DFT results

Formula & System & Functional & Remark & Calculated thin-slab bandgap (before the etch step, surface states included) [eV] & Position of the slab's highest filled level prior to reaction, with the vacuum level set to zero [eV] & Lowest unoccupied level of the slab relative to the vacuum level before reaction [eV] & Calculated thin-slab band gap including surface states after the reaction step and removal of any gaseous product [eV] & top of the slab's occupied states relative to vacuum at the end of the step, with any evolved gas removed [eV] & E$_{LUMO}$ of the reacted slab (E$_{vac}$ = 0, any gas product removed) [eV] \\
\hline
germanium (100) surface in the 2×1 reconstruction with one hydrogen atom at each end of every dimer & etch step (*Ge)2GeI2 → the surface without it + GeI2(g) (GeI2 leaving; once the site has reacted with 1 HI), 1.28 nm² surface cell & HSE06-D3(BJ)//r2SCAN+rVV10 & its k-points omit Γ, so the gap may be too wide & 1.85 & -5.37 & -3.52 & 0.73 & -5.23 & -4.50 \\